First-principles data

- Zn<sub>3</sub>SO<sub>2</sub>(110) surface in Cmc2<sub>1</sub>, 15.3 Å thin film: rev-vdW-DF2 (remark: doubtful: it includes the strain energy of another functional's geometry) E<sub>surf</sub> 0.75 J m-2
- BeGeAs<sub>2</sub>(11-20) surface in R3m, 5.8 Å thin film: DFT (PBEsol) (remark: doubtful: it includes the strain energy of another functional's geometry) E<sub>surf</sub> 0.93 J m-2
- InGaAlP3 in P3m1, (11-20) surface, 4.0 Å film: DFT (PBE) E<sub>surf</sub> 0.54 J m-2
- rutile-type IrO<sub>2</sub>(100) surface, 11.4 Å thin film: DFT-LDA (remark: doubtful: it includes the strain energy of another functional's geometry) E<sub>surf</sub> 2.57 J m-2
- dhcp Co(0001) surface, 18.2 Å thin film: MACE-MPA-0 (machine-learned potential) E<sub>surf</sub> 2.24 J m-2; vs measured: Co (phase not stated): mean surface energy 2.282 J/m² (high temperature, printed temperature unit doubtful)
- Mg<sub>3</sub>Cu<sub>5</sub>(010) surface in Amm2, 17.9 Å thin film: DFT-LDA (remark: doubtful: it includes the strain energy of another functional's geometry) E<sub>surf</sub> 1.73 J m-2
- ordered TiSi<sub>0.5</sub>Ge<sub>1.5</sub>(100) surface in C2, 4.3 Å thin film: DFT (PBE) E<sub>surf</sub> 1.19 J m-2
- Ti<sub>3</sub>Cr<sub>2</sub>N<sub>5</sub>(100) surface in C2/m, 16.7 Å thin film: PET-OMat-S (machine-learned potential) E<sub>surf</sub> 2.00 J m-2
- Al in Fm-3m, (001) surface, 4.0 Å film: DFT (PBEsol) E<sub>surf</sub> 1.17 J m-2; vs measured: Al (Fm-3m): mean surface energy 0.98 J/m² (crystal-vapor)
- ZrTiVN3 in P3m1, (11-20) surface, 6.1 Å film: MACE-MPA-0 (machine-learned potential) E<sub>surf</sub> 2.00 J m-2
- KMgBi(100) surface in P4/nmm, 12.2 Å thin film: r2SCAN meta-GGA E<sub>surf</sub> 0.44 J m-2
- RbScO<sub>2</sub>(11-20) surface in R-3m, 9.6 Å thin film: DFT-LDA E<sub>surf</sub> 1.02 J m-2
- SnSiO4 in P-421m, (100) surface, 6.7 Å film: DFT (PBE) (remark: doubtful: it includes the strain energy of another functional's geometry) E<sub>surf</sub> 0.91 J m-2
- Ru(0001) surface, 8.6 Å thin film: DFT (PBE) E<sub>surf</sub> 2.68 J m-2
- TiO<sub>2</sub>(10-11) surface in P3<sub>2</sub>21, 3.9 Å thin film: PET-MAD-S 1.6 (machine-learned potential) E<sub>surf</sub> 0.62 J m-2; vs measured: TiO2 (rutile, P42/mnm): mean surface energy 2.2 J/m² (surface enthalpy)
- tetra-auricupride (AuCu), (110)-oriented surface, 12.0 Å thin film: DFT (PBEsol) E<sub>surf</sub> 1.45 J m-2